At the mBEEF level, Bi2Ir2O7 (space group Fd-3m) shows an electronic density of states near the Fermi level (within about 0.4 eV) of 0.337 states/eV per atom.

According to HSE06+D3, C$_6$Cl$_6$ (space group P2$_1$/c) (+0.5% biaxial strain in the (100) plane) has a theoretical energy gap of 4.6 eV.

According to HSE06, Li$_7$Pt (space group Fm$\bar{3}$m) has a theoretical energy gap of 0.0 eV.

At the revPBE0 level, C10F8 (space group P21/c) shows a theoretical energy gap of 4.8 eV.